Simulation summary

Task: estimate the r2SCAN+U result for PbMn3(BO3)4 (space group R32).
Answer: B 2p orbital occupancy per atom 1.0, B 2p-band center vs. E_F (occupied states) -6.17 eV, O 2p orbital occupancy per atom 5.0 and O 2p-band center vs. E_F (occupied states) -4.59 eV

Task: estimate the r2SCAN+rVV10 result for Ba2Pd3AuBi4 (space group P-4m2, #115).
Answer: Ba 5p orbital occupancy per atom 6.0, Ba 5p-band center vs. E_F (occupied states) -13.74 eV, Pd 4d orbital occupancy per atom 9.4, Pd 4d-band center vs. E_F (occupied states) -2.91 eV, Au 5d orbital occupancy per atom 9.7 and Au 5d-band center vs. E_F (occupied states) -4.71 eV